DFT results

Within PBEsol, the (11$\bar{2}$0) SnSi$_{2}$Ge$_{3}$ surface (space group No. 156) (4.1 Å film with H-terminated surfaces) is found to have a distance between the film's outermost nuclei other than H of 2.184 Å and a shortest distance between two atoms other than H of 2.387 Å.

the (11$\bar{2}$0) wurtzite tin monocarbide surface (7.1 Å film with H-terminated surfaces) was studied in PBEsol, where its distance between the film's outermost nuclei other than H equals 5.322 Å and its shortest distance between two atoms other than H equals 2.158 Å.

the (110) zinc blende SiGe surface (5.9 Å film with H-terminated surfaces) was studied in r2SCAN, where its distance between the film's outermost nuclei other than H equals 3.867 Å and its shortest distance between two atoms other than H equals 2.384 Å.

the (010) GeSi$_{2}$ surface (space group No. 44) (11.8 Å film with H-terminated surfaces) was studied in PBE, where its distance between the film's outermost nuclei other than H equals 9.759 Å and its shortest distance between two atoms other than H equals 2.362 Å.

the (10$\bar{1}$0) hexagonal-diamond germanium surface (10.4 Å film with H-terminated surfaces) was studied in PBEsol, where its distance between the film's outermost nuclei other than H equals 7.990 Å and its shortest distance between two atoms other than H equals 2.444 Å.

A (111)-oriented surface of diamond (carbon) (14.4 Å film with H-terminated surfaces) was studied in PBEsol, where its distance between the film's outermost nuclei other than H equals 12.79 Å and its shortest distance between two atoms other than H equals 1.531 Å.

The (001) surface of diamond cubic Si (space group Fd-3m) (8.2 Å film, hydrogen-capped) was studied in r2SCAN, where its distance between the film's outermost nuclei other than H equals 6.743 Å and its shortest distance between two atoms other than H equals 2.341 Å.

The (010) surface of SnGeSi (space group Cm) (6.3 Å film, hydrogen-capped) was studied in PBE, where its distance between the film's outermost nuclei other than H equals 4.222 Å and its shortest distance between two atoms other than H equals 2.414 Å.

Within PBE, the (100) SiSn surface (space group No. 25) (10.7 Å film with H-terminated surfaces) is found to have a distance between the film's outermost nuclei other than H of 8.869 Å and a shortest distance between two atoms other than H of 2.357 Å.

the (0001) hexagonal diamond elemental tin surface (15.2 Å film with H-terminated surfaces) was studied in PBEsol, where its distance between the film's outermost nuclei other than H equals 12.17 Å and its shortest distance between two atoms other than H equals 2.804 Å.

the (10$\bar{1}$0) Ge$_{3}$Si surface (space group No. 186) (7.0 Å film with H-terminated surfaces) was studied in PBE, where its distance between the film's outermost nuclei other than H equals 5.731 Å and its shortest distance between two atoms other than H equals 2.417 Å.

the (001) SnGe$_{3}$ surface (space group No. 12) (21.5 Å film with H-terminated surfaces) was studied in PBEsol, where its distance between the film's outermost nuclei other than H equals 20.20 Å and its shortest distance between two atoms other than H equals 2.481 Å.

Within PBEsol, the (010) SnGe$_{5}$ surface (space group No. 44) (12.4 Å film with H-terminated surfaces) is found to have a distance between the film's outermost nuclei other than H of 10.38 Å and a shortest distance between two atoms other than H of 2.445 Å.

the (010) Ge$_{5}$Si surface (space group No. 44) (12.1 Å film with H-terminated surfaces) was studied in PBE, where its distance between the film's outermost nuclei other than H equals 9.991 Å and its shortest distance between two atoms other than H equals 2.417 Å.

the (11$\bar{2}$0) Si$_{3}$Ge$_{2}$Sn surface (space group No. 156) (8.1 Å film with H-terminated surfaces) was studied in r2SCAN, where its distance between the film's outermost nuclei other than H equals 6.357 Å and its shortest distance between two atoms other than H equals 2.339 Å.

the (100) GeSi$_{5}$ surface (space group No. 119) (5.8 Å film with H-terminated surfaces) was studied in PBEsol, where its distance between the film's outermost nuclei other than H equals 3.873 Å and its shortest distance between two atoms other than H equals 2.342 Å.

Within PBE, the (10-10) surface of 4H-SiC (space group P63mc) (10.7 Å film, hydrogen-capped) is found to have a distance between the film's outermost nuclei other than H of 9.795 Å and a shortest distance between two atoms other than H of 1.883 Å.

Within PBEsol, the (110) zinc blende SnGe surface (6.5 Å film with H-terminated surfaces) is found to have a distance between the film's outermost nuclei other than H of 4.240 Å and a shortest distance between two atoms other than H of 2.621 Å.

the (100) Si$_{3}$GeSn$_{2}$ surface (space group No. 44) (6.1 Å film with H-terminated surfaces) was studied in PBEsol, where its distance between the film's outermost nuclei other than H equals 4.322 Å and its shortest distance between two atoms other than H equals 2.341 Å.

the (010) SnSi$_{3}$ surface (space group No. 42) (14.5 Å film with H-terminated surfaces) was studied in r2SCAN, where its distance between the film's outermost nuclei other than H equals 13.14 Å and its shortest distance between two atoms other than H equals 2.359 Å.

Within PBE, the (010) SnGeSi$_{4}$ surface (space group No. 44) (4.0 Å film with H-terminated surfaces) is found to have a distance between the film's outermost nuclei other than H of 2.112 Å and a shortest distance between two atoms other than H of 2.348 Å.

Within PBEsol, the (001) SnGe$_{2}$ surface (space group No. 12) (16.2 Å film with H-terminated surfaces) is found to have a distance between the film's outermost nuclei other than H of 15.76 Å and a shortest distance between two atoms other than H of 2.453 Å.